Computed values

Mg2CdZn2Te5 (I-4m2), Bi substituting for Mg, 1 in 6
functional: PBEsol+D3
remark: doubtful: the cells may differ in a second way, such as a distortion that only some of them made, so their differences needn't come from the stated change
calculated largest spacing between adjacent energy levels near the Fermi level: 0.957 eV
calculated energy of the lowest unoccupied state relative to the highest occupied state: 0.000 eV

HfO6SiSn2 (#146), freestanding sheet, 3 layers
functional: optB88-vdW
remark: doubtful
electron affinity χ: 2.41 eV

H3HoO3 (#176)
functional: r²SCAN
maximum spin magnetic moment on a single atom: 3.891 μ_B

NiO5Ti2 (#63), P replacing O (next to 1 Ni and 3 Ti), 1 in 30
functional: GGA-PBEsol
cell spin magnetic moment: 11 μ_B
maximum spin magnetic moment on a single atom: 1.512 μ_B

SrAu2AgAl2, (11-20) film, about 9 Å thick, with Cd for the outermost Ag
functional: HSE
remark: doubtful
D(E) averaged from about 0.2 eV below to about 0.2 eV above EF: 0.293 states/eV per atom

Mg2Cd5STe6 (Cm), neutral Cd vacancy (site 5 of 5), 28-atom cell
functional: HSE
remark: doubtful: the moment doesn't fit the electron count, so bands are partly filled on this k-mesh
calculated largest spacing between adjacent energy levels near the Fermi level: 1.236 eV
calculated energy of the lowest unoccupied state relative to the highest occupied state: 0.000 eV
cell spin magnetic moment: 1.5 μ_B
maximum spin magnetic moment on a single atom: 0.267 μ_B

CsBiSTe (R3m)
functional: GGA-PBEsol
remark: without LO-TO splitting
highest phonon wavenumber at q = 0 (without LO–TO splitting): 203 cm-1

CoSiTi (#189), Cd replacing Si (next to 3 Co and 6 Ti), 1 in 9
functional: GGA-PBEsol
ΔE_sub: 3.70 eV

BiCa2Pd2(100) surface (#127), 11.6 Å film
functional: GGA-PBEsol
electron work function: 2.94 eV

Ir3Ti4V(100) surface (#139), 10.8 Å film
functional: r²SCAN
average nearest-neighbor distance ⟨dNN⟩: 2.605 angstrom
z_max − z_min of the slab's atomic positions: 8.963 angstrom
shortest interatomic distance d_min: 2.506 angstrom

Fe6Ge2Si(10-10) surface (#189), 22.3 Å film
functional: HSEsol
magnetic moment: 1.61 μ_B/atom

ordered Ge0.5Si0.5O2(010) surface (#65), 12.3 Å film
functional: HSE
calculated band gap: 4.44 eV

InNbRh2V (#107)
functional: r²SCAN
V/N: 15.9 Å³/atom

ordered In0.375Ga0.25Al0.375P (#8), Tl replacing In (site 2 of 3), 1 in 6
functional: r²SCAN
lattice parameter along the a axis: 26.10 angstrom
b: 3.980 angstrom
c: 6.917 angstrom
mean dopant–neighbour distance over the 4 closest atoms: 2.559 angstrom
volume change per atom: 0.353 %

Cu2F2SSeSr2 (#99), Zn replacing Cu, 1 in 8
functional: HSE
calculated largest spacing between adjacent energy levels near the Fermi level: 2.040 eV
calculated energy of the lowest unoccupied state relative to the highest occupied state: 0.000 eV

Bi2OS2 (#129)
functional: r2SCAN+D3(BJ)
V/N: 21.7 Å³/atom